Calculations on an O vacancy near the interface of amorphous Al2O3 on amorphous InGa3Zn2O8 (4.0 Å into the amorphous Al2O3 from interface 2, at a site bonded to 3 Al) with DFT (r2SCAN) (remark: one site in one model; one charge is only metastable; the defect moves or rebonds away from this site; a lower structure may be missing; the same calculation in HSE06 missed its lab check) yield a transition level above valence band of amorphous InGa3Zn2O8 (+2/+1) of 4.67 eV and a transition level above valence band of amorphous InGa3Zn2O8 (+2/0) of 3.35 eV.
With TASK, we obtain for V_O–2H complex near the interface of a-HfO2 on a-InGa3Zn2O8 (distance from interface 2 into the amorphous HfO2: 0.1 Å) (remark: one site in one model; the glass itself may hold the carrier; the passivant doesn't stay bonded at the defect; includes a wider rearrangement of the stack; the same calculation in HSE06 missed its lab check) a transition level above valence band of amorphous InGa3Zn2O8 (+4/+2) of 2.23 eV.